Crystal, Symmetry, Theory, Absorption of a small sphere in water (400 to 700 nm) [μm²/μm³], Absorption of a small sphere in water (700 to 1350 nm) [μm²/μm³]
Ca5Mg2Ga, Pbam, r²SCAN, 48, 5.2
Nb7Ru6B8, "P6/m, no. 175", r²SCAN, 8.3, 2.8
Sr2Mg6Sn3, "P-62m, no. 189", r²SCAN, 11, 4.0
La5Ru2Pt2, Cmce, r²SCAN, 14, 3.8
Ni5GeAs2, Immm, r²SCAN, 20, 4.8
V2WCr, "P4/mmm, no. 123", r²SCAN, 8.9, 4.5
SmAuAs2, "Cmce, no. 64", r²SCAN, 12, 4.0
Sc2IrZn, "P4/mmm, no. 123", r²SCAN, 20, 5.5
Li3Au3In2, "R3m, no. 160", r²SCAN, 18, 3.1
Ta4Rh3, P6/mmm, r²SCAN, 9.4, 3.3
CaAs, "P6_3/mmc, no. 194", r2SCAN+rVV10, 13, 0.34
Pd5Zn, "C2/m, no. 12", r²SCAN, 18, 3.5